Computed values

formula & symmetry & system & theory & remark & Y 3d binding energy minus that of yttrium substituting for hafnium in charge state -1 [eV] & initial-state component of the Y 3d XPS chemical shift, referenced to yttrium substituting for hafnium in the -1 charge state [eV] & final-state relaxation contribution to the Y 3d BE shift (reference: Y on the Hf sublattice at charge -1) [eV] \\
\hline
ordered Hf$_{0.5}$Zr$_{0.5}$O$_{2}$ & #7 & N$_\text{O}$–Y$_\text{Zr}$ complex, polar orthorhombic phase, Hf and Zr in alternate (001) planes, charge +2, on the O site with 2 Hf at 2.04 to 2.13 Å and 1 Zr at 2.17 Å, atom: Y with 7 O at 2.14 to 2.98 Å, part of the defect & r2SCAN ΔSCF & such values missed their lab check, which had only other elements & 0.73 & 0.76 & -0.03 \\